Calculated properties

Crystal	Symmetry	Case	Method	Work function [eV]
Nb4ZnSi	P4/mcc	(101) surface, 3.9 Å film	HSE12	4.10
In₂Zr	-	(001)-cut slab, about 14 Å thick, with Zn for the outermost In	HSE06	3.78